Relaxed structures from a DFT study of interstitial C at the threading edge (a-type) dislocation in AlN (P63mc)

They can include metastable forms and reference structures, such as a clean host or a free molecule. Learned potentials proposed many of the starting structures, and made any amorphous part.

The defect in the dipole's cell (Al340CN340), relaxed in r2SCAN:
681
Lattice="26.4386 0 -0.0002 1.6211 26.9622 -0.0001 0 0 9.9566" pbc="T T T"
Al 22.251 16.216 0.01
Al 26.391 19.249 0.002
Al 2.907 19.465 0.005
Al 25.455 24.486 -0.001
N 9.005 9.056 1.822
N 19.383 16.554 1.849
N 20.961 19.219 1.759
N 23.749 19.273 1.824
N 19.981 21.994 1.82
N 22.143 0.121 1.899
N 18.869 0.204 1.902
N 25.428 0.193 1.904
N 2.334 0.397 1.9
N 15.544 0.407 1.897
N 5.661 0.587 1.9
N 12.233 0.598 1.899
N 8.951 0.677 1.901
N 20.547 2.818 1.896
N 23.772 2.81 1.897
N 0.594 2.9 1.9
N 17.297 2.922 1.898
N 3.915 3.079 1.9
N 13.988 3.11 1.899
N 7.28 3.297 1.902
N 10.633 3.319 1.902
N 19 5.534 1.893
N 22.174 5.481 1.892
N 25.352 5.507 1.894
N 2.131 5.619 1.899
N 15.791 5.665 1.898
N 5.426 5.831 1.906
N 12.499 5.889 1.907
N 8.987 6.247 1.932
N 20.668 8.209 1.883
N 23.725 8.187 1.884
N 17.632 8.317 1.883
N 26.777 8.259 1.886
N 3.345 8.428 1.883
N 14.648 8.499 1.879
N 6.236 8.709 1.859
N 11.784 8.78 1.855
N 22.214 10.91 1.875
N 25.195 10.938 1.878
N 19.245 11.003 1.875
N 1.709 11.089 1.88
N 16.306 11.18 1.875
N 4.618 11.328 1.875
N 13.404 11.405 1.87
N 7.507 11.599 1.86
N 10.502 11.626 1.857
N 23.702 13.626 1.868
N 20.77 13.689 1.867
N 26.626 13.754 1.875
N 17.851 13.871 1.869
N 3.101 13.973 1.879
N 14.935 14.071 1.873
N 6.017 14.207 1.875
N 9.008 14.3 1.87
N 12.004 14.251 1.87
N 22.278 16.375 1.871
N 25.131 16.411 1.859
N 1.599 16.613 1.881
N 16.464 16.749 1.871
N 4.517 16.845 1.884
N 13.514 16.908 1.874
N 7.504 16.967 1.879
N 10.517 16.986 1.876
N 26.512 19.207 1.872
N 18.064 19.416 1.868
N 2.949 19.476 1.89
N 5.951 19.616 1.885
N 15.084 19.564 1.876
N 8.999 19.675 1.883
N 12.054 19.656 1.88
N 27.448 21.992 1.892
N 4.216 22.199 1.893
N 16.836 22.166 1.875
N 7.387 22.309 1.892
N 10.543 22.339 1.889
N 13.689 22.289 1.886
N 22.059 24.421 1.916
N 25.41 24.379 1.923
N 2.39 24.682 1.903
N 18.692 24.677 1.889
N 5.695 24.871 1.899
N 15.41 24.863 1.893
N 8.946 24.974 1.896
N 12.172 24.971 1.895
N 23.161 21.629 2.081
C 24.079 20.68 2.15
Al 22.156 1.941 2.475
Al 18.903 2.016 2.476
Al 25.414 2.01 2.476
Al 2.289 2.191 2.478
Al 15.604 2.202 2.477
Al 5.629 2.386 2.478
Al 12.278 2.402 2.477
Al 8.959 2.489 2.477
Al 20.575 4.622 2.477
Al 23.766 4.614 2.477
Al 0.543 4.7 2.479
Al 17.368 4.723 2.477
Al 3.816 4.867 2.483
Al 14.103 4.9 2.48
Al 7.168 5.08 2.506
Al 10.735 5.114 2.497
Al 19.114 7.335 2.479
Al 22.19 7.28 2.479
Al 25.274 7.306 2.481
Al 1.905 7.413 2.485
Al 16.067 7.461 2.481
Al 4.917 7.598 2.487
Al 13.084 7.651 2.484
Al 7.766 7.904 2.49
Al 10.278 7.954 2.496
Al 20.702 10.004 2.477
Al 23.713 9.98 2.479
Al 17.719 10.118 2.477
Al 26.717 10.054 2.482
Al 3.242 10.225 2.481
Al 14.777 10.3 2.476
Al 6.152 10.487 2.476
Al 11.879 10.55 2.475
Al 9.012 10.753 2.474
Al 22.219 12.694 2.475
Al 25.198 12.721 2.479
Al 19.258 12.798 2.472
Al 1.707 12.881 2.48
Al 16.333 12.982 2.471
Al 4.626 13.113 2.48
Al 13.417 13.191 2.474
Al 7.535 13.349 2.48
Al 10.496 13.374 2.478
Al 23.717 15.393 2.482
Al 20.769 15.474 2.468
Al 26.643 15.532 2.48
Al 17.867 15.669 2.465
Al 3.12 15.757 2.484
Al 14.943 15.864 2.473
Al 6.042 15.98 2.483
Al 11.997 16.024 2.477
Al 9.016 16.069 2.48
Al 22.294 18.162 2.453
Al 25.15 18.155 2.485
Al 19.458 18.344 2.454
Al 1.578 18.385 2.495
Al 16.528 18.542 2.472
Al 4.49 18.629 2.487
Al 7.491 18.747 2.481
Al 13.546 18.693 2.475
Al 10.523 18.766 2.478
Al 21.37 20.921 2.494
Al 2.694 21.246 2.477
Al 18.333 21.184 2.488
Al 15.224 21.348 2.472
Al 5.836 21.397 2.478
Al 12.103 21.441 2.474
Al 8.974 21.459 2.476
Al 23.671 23.495 2.515
Al 20.285 23.75 2.484
Al 27.218 23.762 2.481
Al 16.995 23.946 2.473
Al 4.095 23.979 2.478
Al 7.346 24.096 2.477
Al 10.558 24.129 2.475
Al 13.763 24.077 2.473
Al 25.409 26.249 2.47
Al 22.111 26.256 2.476
Al 2.329 26.474 2.477
Al 18.777 26.466 2.478
Al 5.657 26.663 2.477
Al 15.469 26.656 2.474
Al 8.943 26.772 2.476
Al 12.197 26.77 2.474
Al 26.085 20.879 2.566
N 7.732 7.824 4.345
N 10.306 7.853 4.345
N 9.015 10.723 4.331
N 20.75 15.427 4.341
N 23.727 15.358 4.349
N 22.291 18.065 4.298
N 25.127 18.124 4.344
N 19.428 18.284 4.342
N 21.229 20.831 4.293
N 18.905 2.028 4.387
N 22.157 1.956 4.388
N 25.421 2.043 4.386
N 2.295 2.226 4.388
N 15.604 2.226 4.387
N 5.636 2.417 4.393
N 12.275 2.427 4.392
N 8.96 2.513 4.393
N 20.577 4.631 4.381
N 23.766 4.626 4.382
N 0.543 4.72 4.383
N 17.373 4.733 4.383
N 3.814 4.892 4.388
N 14.11 4.918 4.387
N 7.192 5.119 4.394
N 10.728 5.14 4.395
N 19.12 7.328 4.372
N 22.191 7.278 4.373
N 25.271 7.305 4.373
N 1.894 7.407 4.372
N 16.083 7.447 4.37
N 4.888 7.578 4.366
N 13.117 7.622 4.363
N 20.7 9.989 4.365
N 23.715 9.968 4.367
N 26.723 10.039 4.369
N 17.713 10.097 4.365
N 3.249 10.206 4.369
N 14.772 10.276 4.365
N 6.157 10.461 4.358
N 11.876 10.518 4.354
N 22.217 12.672 4.358
N 25.211 12.7 4.362
N 19.243 12.768 4.357
N 1.725 12.859 4.368
N 16.316 12.954 4.362
N 4.641 13.095 4.367
N 13.403 13.167 4.361
N 7.545 13.329 4.355
N 10.49 13.354 4.353
N 26.66 15.507 4.364
N 17.845 15.633 4.356
N 3.128 15.747 4.373
N 14.929 15.841 4.362
N 6.05 15.965 4.367
N 11.988 16.008 4.362
N 9.016 16.056 4.363
N 1.546 18.4 4.382
N 16.517 18.524 4.361
N 4.483 18.62 4.378
N 7.488 18.741 4.374
N 13.539 18.683 4.368
N 10.519 18.76 4.371
N 18.306 21.196 4.378
N 2.708 21.263 4.391
N 5.839 21.404 4.385
N 12.1 21.445 4.378
N 15.216 21.353 4.377
N 8.974 21.465 4.38
N 23.842 23.484 4.44
N 20.305 23.757 4.388
N 27.252 23.826 4.394
N 4.102 24.006 4.392
N 17 23.969 4.386
N 7.348 24.115 4.387
N 10.558 24.144 4.384
N 13.764 24.094 4.384
N 22.126 26.25 4.394
N 25.433 26.298 4.382
N 2.341 26.521 4.388
N 18.781 26.488 4.388
N 5.662 26.694 4.39
N 15.468 26.682 4.387
N 8.946 26.795 4.389
N 12.196 26.792 4.387
N 26.085 21.041 4.454
Al 5.419 5.843 4.944
Al 12.517 5.895 4.939
Al 8.997 6.305 4.864
Al 9.009 8.998 4.944
Al 22.258 16.316 4.926
Al 18.071 19.398 4.949
Al 25.499 24.484 4.947
Al 22.15 0.144 4.962
Al 18.87 0.218 4.959
Al 25.447 0.244 4.96
Al 2.344 0.438 4.966
Al 15.545 0.43 4.964
Al 5.666 0.615 4.965
Al 12.233 0.619 4.963
Al 8.953 0.697 4.963
Al 20.546 2.835 4.962
Al 23.774 2.832 4.963
Al 0.6 2.933 4.962
Al 17.297 2.941 4.961
Al 3.919 3.111 4.962
Al 13.99 3.132 4.96
Al 7.283 3.328 4.956
Al 10.634 3.342 4.955
Al 19.004 5.542 4.96
Al 22.174 5.49 4.962
Al 25.35 5.52 4.962
Al 2.125 5.634 4.959
Al 15.803 5.673 4.956
Al 20.669 8.204 4.964
Al 23.724 8.184 4.965
Al 17.636 8.306 4.963
Al 26.775 8.254 4.967
Al 3.341 8.416 4.968
Al 14.656 8.481 4.964
Al 6.24 8.679 4.959
Al 11.78 8.74 4.957
Al 22.212 10.895 4.965
Al 25.201 10.923 4.968
Al 19.236 10.984 4.962
Al 1.72 11.071 4.969
Al 16.297 11.158 4.963
Al 4.632 11.308 4.967
Al 13.393 11.38 4.963
Al 7.522 11.57 4.964
Al 10.495 11.597 4.962
Al 23.706 13.599 4.966
Al 20.755 13.656 4.957
Al 26.642 13.73 4.97
Al 17.836 13.843 4.96
Al 3.115 13.956 4.971
Al 14.922 14.048 4.961
Al 6.034 14.187 4.969
Al 11.993 14.231 4.965
Al 9.011 14.284 4.965
Al 25.143 16.376 4.973
Al 19.367 16.515 4.958
Al 1.597 16.609 4.977
Al 16.455 16.727 4.958
Al 4.527 16.829 4.975
Al 13.506 16.892 4.965
Al 7.508 16.955 4.971
Al 10.515 16.974 4.968
Al 23.667 19.103 4.988
Al 20.951 19.172 4.965
Al 26.434 19.248 4.992
Al 2.933 19.471 4.983
Al 5.947 19.61 4.977
Al 15.086 19.554 4.966
Al 8.998 19.671 4.971
Al 12.054 19.65 4.968
Al 24.202 21.602 4.999
Al 20.019 21.94 5.028
Al 27.519 22.055 5.003
Al 4.23 22.215 4.979
Al 16.832 22.17 4.976
Al 7.391 22.319 4.972
Al 10.544 22.346 4.969
Al 13.689 22.294 4.968
Al 22.071 24.4 4.96
Al 2.415 24.736 4.971
Al 18.704 24.685 4.974
Al 5.704 24.899 4.97
Al 15.413 24.881 4.966
Al 8.95 24.992 4.967
Al 12.174 24.987 4.966
N 6.236 8.711 6.838
N 11.783 8.78 6.833
N 9.005 9.056 6.8
N 13.403 11.405 6.848
N 7.507 11.6 6.838
N 10.502 11.626 6.836
N 20.754 13.643 6.838
N 23.708 13.588 6.842
N 9.007 14.301 6.849
N 12.003 14.251 6.848
N 22.248 16.217 6.791
N 25.137 16.377 6.85
N 19.386 16.544 6.849
N 16.462 16.749 6.848
N 18.073 19.412 6.836
N 22.153 0.133 6.882
N 18.875 0.208 6.877
N 25.45 0.228 6.878
N 2.341 0.406 6.879
N 15.545 0.41 6.876
N 5.663 0.588 6.879
N 12.234 0.597 6.878
N 8.952 0.677 6.879
N 20.547 2.822 6.874
N 23.774 2.816 6.875
N 0.601 2.911 6.876
N 17.297 2.923 6.876
N 3.919 3.083 6.878
N 13.988 3.11 6.877
N 7.281 3.298 6.88
N 10.633 3.319 6.88
N 18.999 5.534 6.871
N 22.174 5.481 6.87
N 25.353 5.508 6.872
N 2.135 5.622 6.877
N 15.79 5.664 6.876
N 5.428 5.832 6.884
N 12.499 5.889 6.885
N 8.986 6.247 6.911
N 20.667 8.204 6.861
N 23.726 8.183 6.862
N 17.63 8.313 6.861
N 26.779 8.256 6.863
N 3.346 8.429 6.861
N 14.647 8.498 6.857
N 22.213 10.897 6.852
N 25.199 10.927 6.854
N 19.238 10.989 6.851
N 1.711 11.088 6.859
N 16.305 11.179 6.855
N 4.618 11.331 6.854
N 26.631 13.745 6.855
N 17.849 13.867 6.852
N 3.097 13.981 6.859
N 14.934 14.071 6.851
N 6.016 14.209 6.853
N 1.583 16.635 6.863
N 4.512 16.85 6.861
N 13.512 16.908 6.852
N 7.501 16.968 6.858
N 10.515 16.986 6.855
N 23.616 18.961 6.868
N 21.032 19.162 6.856
N 26.425 19.265 6.865
N 2.924 19.486 6.869
N 5.941 19.617 6.866
N 15.087 19.562 6.856
N 8.996 19.674 6.863
N 12.054 19.655 6.86
N 20.005 21.987 6.887
N 27.458 22.033 6.903
N 4.211 22.201 6.881
N 16.842 22.16 6.876
N 7.385 22.308 6.872
N 10.542 22.338 6.869
N 13.691 22.287 6.868
N 22.099 24.426 6.873
N 25.505 24.506 6.865
N 2.406 24.702 6.882
N 18.704 24.686 6.881
N 5.698 24.873 6.878
N 15.415 24.861 6.875
N 8.947 24.974 6.875
N 12.173 24.971 6.874
N 24.103 21.793 7.1
Al 22.499 20.439 7.284
Al 19.245 12.776 7.45
Al 23.72 15.344 7.447
Al 20.744 15.407 7.441
Al 17.861 15.67 7.445
Al 14.943 15.865 7.449
Al 22.254 17.905 7.441
Al 19.477 18.364 7.42
Al 16.541 18.547 7.442
Al 25.959 20.996 7.419
Al 18.413 21.192 7.404
Al 15.234 21.347 7.445
Al 20.318 23.695 7.419
Al 23.829 23.679 7.37
Al 17.014 23.942 7.44
Al 22.113 26.261 7.445
Al 18.783 26.468 7.445
Al 18.904 2.018 7.451
Al 22.156 1.95 7.453
Al 25.424 2.03 7.456
Al 2.293 2.197 7.457
Al 15.604 2.203 7.453
Al 5.631 2.388 7.457
Al 12.278 2.401 7.454
Al 8.96 2.489 7.456
Al 20.574 4.624 7.455
Al 23.767 4.618 7.456
Al 0.547 4.706 7.458
Al 17.367 4.723 7.455
Al 3.818 4.869 7.461
Al 14.102 4.9 7.458
Al 7.169 5.081 7.485
Al 10.735 5.114 7.475
Al 19.112 7.333 7.457
Al 22.19 7.279 7.457
Al 25.275 7.306 7.459
Al 1.908 7.414 7.463
Al 16.065 7.459 7.46
Al 4.918 7.599 7.465
Al 13.083 7.651 7.462
Al 7.766 7.905 7.468
Al 10.278 7.954 7.475
Al 20.7 9.997 7.455
Al 23.714 9.974 7.456
Al 26.72 10.049 7.46
Al 17.714 10.112 7.455
Al 3.244 10.225 7.46
Al 14.775 10.3 7.454
Al 6.152 10.489 7.455
Al 11.879 10.55 7.453
Al 9.012 10.754 7.452
Al 22.216 12.675 7.45
Al 25.205 12.705 7.456
Al 1.711 12.879 7.459
Al 16.328 12.981 7.451
Al 4.624 13.119 7.458
Al 13.415 13.192 7.452
Al 7.533 13.35 7.459
Al 10.495 13.375 7.457
Al 26.646 15.525 7.46
Al 3.11 15.772 7.461
Al 6.037 15.983 7.461
Al 11.996 16.024 7.455
Al 9.013 16.07 7.459
Al 25.09 18.137 7.461
Al 1.522 18.422 7.464
Al 4.47 18.633 7.463
Al 7.484 18.747 7.46
Al 13.548 18.693 7.452
Al 10.521 18.766 7.456
Al 2.676 21.254 7.471
Al 5.831 21.397 7.46
Al 12.104 21.44 7.452
Al 8.973 21.458 7.456
Al 27.234 23.809 7.464
Al 4.097 23.984 7.459
Al 7.346 24.096 7.456
Al 10.559 24.129 7.454
Al 13.768 24.076 7.45
Al 25.447 26.309 7.455
Al 2.339 26.49 7.458
Al 5.659 26.665 7.456
Al 15.473 26.655 7.45
Al 8.944 26.772 7.454
Al 12.198 26.77 7.453
N 22.528 20.559 9.222
Al 23.995 21.765 9.182
N 16.082 7.447 9.348
N 4.888 7.577 9.344
N 13.117 7.623 9.342
N 7.732 7.824 9.322
N 10.306 7.853 9.323
N 20.698 9.986 9.344
N 23.716 9.965 9.346
N 26.726 10.037 9.348
N 17.711 10.094 9.344
N 3.249 10.207 9.347
N 14.772 10.278 9.343
N 6.157 10.462 9.336
N 11.876 10.519 9.332
N 9.015 10.724 9.309
N 22.215 12.661 9.338
N 25.216 12.69 9.342
N 19.235 12.757 9.338
N 1.724 12.862 9.347
N 16.317 12.959 9.341
N 4.639 13.098 9.345
N 13.403 13.169 9.339
N 7.544 13.33 9.333
N 10.49 13.354 9.331
N 23.727 15.324 9.329
N 20.739 15.389 9.328
N 26.652 15.514 9.345
N 17.853 15.649 9.334
N 3.121 15.754 9.349
N 14.932 15.844 9.341
N 6.046 15.967 9.346
N 11.989 16.009 9.341
N 9.014 16.057 9.342
N 22.268 17.888 9.312
N 25.082 18.134 9.337
N 19.47 18.339 9.307
N 1.508 18.412 9.348
N 16.539 18.53 9.341
N 13.545 18.683 9.346
N 10.519 18.761 9.349
N 25.832 21.017 9.348
N 18.377 21.179 9.341
N 23.799 23.631 9.334
N 18.903 2.039 9.364
N 22.157 1.965 9.365
N 25.423 2.044 9.368
N 2.293 2.222 9.367
N 15.603 2.232 9.365
N 5.635 2.415 9.371
N 12.275 2.426 9.37
N 8.96 2.512 9.371
N 20.576 4.634 9.36
N 23.767 4.628 9.36
N 0.544 4.72 9.363
N 17.371 4.737 9.361
N 3.814 4.89 9.367
N 14.108 4.92 9.365
N 7.191 5.119 9.373
N 10.728 5.14 9.373
N 19.119 7.328 9.35
N 22.191 7.277 9.351
N 25.272 7.304 9.352
N 1.895 7.407 9.351
N 4.465 18.623 9.355
N 7.482 18.742 9.352
N 2.631 21.257 9.379
N 15.234 21.347 9.354
N 5.816 21.403 9.365
N 12.104 21.444 9.356
N 8.968 21.464 9.359
N 20.333 23.78 9.355
N 27.203 23.817 9.383
N 4.086 24.001 9.371
N 17.015 23.965 9.362
N 7.343 24.113 9.366
N 10.558 24.143 9.362
N 13.768 24.091 9.361
N 22.114 26.276 9.37
N 25.434 26.308 9.38
N 2.333 26.511 9.371
N 18.783 26.508 9.362
N 5.659 26.69 9.369
N 15.471 26.681 9.365
N 8.945 26.793 9.367
N 12.197 26.79 9.366
Al 8.997 6.305 9.842
Al 23.575 19.043 9.843
Al 18.87 0.236 9.941
Al 22.147 0.156 9.938
Al 25.445 0.243 9.946
Al 2.34 0.431 9.946
Al 15.541 0.44 9.942
Al 5.664 0.612 9.944
Al 12.233 0.619 9.941
Al 8.953 0.696 9.941
Al 20.546 2.84 9.941
Al 23.775 2.834 9.942
Al 0.601 2.932 9.943
Al 17.296 2.946 9.939
Al 3.918 3.109 9.941
Al 13.989 3.135 9.938
Al 7.282 3.327 9.934
Al 10.634 3.342 9.933
Al 19.004 5.543 9.939
Al 22.174 5.49 9.941
Al 25.35 5.519 9.941
Al 2.126 5.633 9.938
Al 15.802 5.674 9.934
Al 5.418 5.842 9.922
Al 12.516 5.896 9.917
Al 20.668 8.202 9.943
Al 23.725 8.182 9.944
Al 17.635 8.305 9.942
Al 26.776 8.252 9.946
Al 3.341 8.416 9.946
Al 14.656 8.482 9.942
Al 6.239 8.679 9.937
Al 11.78 8.741 9.935
Al 9.008 8.998 9.922
Al 22.212 10.888 9.944
Al 25.204 10.917 9.948
Al 19.233 10.977 9.943
Al 1.72 11.073 9.948
Al 16.298 11.161 9.94
Al 4.632 11.309 9.945
Al 13.393 11.381 9.941
Al 7.522 11.571 9.942
Al 10.494 11.597 9.941
Al 20.747 13.633 9.942
Al 23.71 13.577 9.947
Al 26.64 13.732 9.948
Al 17.839 13.85 9.936
Al 3.114 13.96 9.948
Al 14.922 14.05 9.94
Al 6.033 14.188 9.947
Al 11.993 14.231 9.943
Al 9.011 14.284 9.944
Al 25.127 16.371 9.941
Al 19.385 16.529 9.919
Al 16.458 16.73 9.938
Al 13.507 16.891 9.944
Al 7.506 16.956 9.949
Al 10.514 16.974 9.946
Al 21.057 19.125 9.857
Al 18.09 19.388 9.943
Al 15.093 19.549 9.944
Al 12.056 19.649 9.946
Al 8.995 19.671 9.949
Al 27.384 22.023 9.949
Al 19.856 22.11 9.949
Al 16.835 22.169 9.937
Al 7.381 22.316 9.949
Al 10.543 22.344 9.946
Al 13.694 22.292 9.944
Al 22.094 24.448 9.941
Al 18.688 24.731 9.937
Al 5.695 24.893 9.949
Al 15.413 24.881 9.942
Al 8.948 24.99 9.946
Al 12.174 24.985 9.943
Al 1.59 16.615 9.952
Al 4.522 16.831 9.953
Al 5.936 19.609 9.954
Al 4.192 22.207 9.953
Al 2.393 24.718 9.953
